shorted capacitor of wurtzite Al₀.₆₇Sc₀.₃₃N (0001) on Mo(110) and under W(110), 8 cation planes thick, ordered alloy with zigzag chains of the rarer cation, bcc Mo and bcc W strained to fit the film, abrupt single-domain model, polarized away from the top interface by LDA on r²SCAN+rVV10 geometries (remark: the same calculation in HSE06 missed its lab check) → electron barrier height for polarization directed away from the interface 0.70 eV, EC − EF at the interface that the polarisation points towards 1.10 eV, φBp at the interface where P points from the electrode into the film 2.10 eV, p-type SBH (polarization into the interface) 1.70 eV
shorted capacitor of tetragonal (P4mm) PbTiO₃ (001) on SrO-ended SrRuO₃(001) and under Pd(001), 17 cation planes ending in TiO₂, cubic perovskite SrRuO₃ and fcc Pd electrodes coherently matched to the film, abrupt single-domain model, P pointing from the top interface toward the bottom by TASK on r²SCAN+rVV10 geometries (remark: the same calculation in HSE06 missed its lab check; carriers spilled into the film in r2SCAN+rVV10, so barriers and fields reflect a pinned band edge, not the interface) → electron barrier height for polarization directed away from the interface 1.18 eV, EC − EF at the interface that the polarisation points towards -0.38 eV, φBp at the interface where P points from the electrode into the film 1.31 eV, p-type SBH (polarization into the interface) 2.87 eV
MFM capacitor at V = 0 (film: Pca21 HfO₂ (001), both electrodes: Mo (110)), 8 cation planes thick, bcc Mo strained to fit the film, abrupt single-domain model, polarization counted from cubic fluorite, with 1/2 O added and 1/2 H added for each outermost cation at its top interface, polarized away from the top interface by PBEsol on r²SCAN+rVV10 geometries (remark: the same calculation in HSE06 missed its lab check) → electron barrier height for polarization directed away from the interface 1.63 eV, EC − EF at the interface that the polarisation points towards 2.07 eV, φBp at the interface where P points from the electrode into the film 2.76 eV, p-type SBH (polarization into the interface) 2.33 eV
short-circuited Rh(110)/Hf₀.₅Zr₀.₅O₂(001)/Rh(110) capacitor with a monoclinic (P21/c) film, 8 cation planes thick, ordered alloy, clamped to the polar phase's lattice, twofold axis a along the polar phase's long axis, fcc Rh strained to fit the film, abrupt single-domain model by TASK on r²SCAN+rVV10 geometries (remark: the same calculation in HSE06 missed its lab check) → n-type Schottky barrier height ΦBn (mean of the two interfaces) 1.85 eV, p-type SBH (average of both contacts) 3.29 eV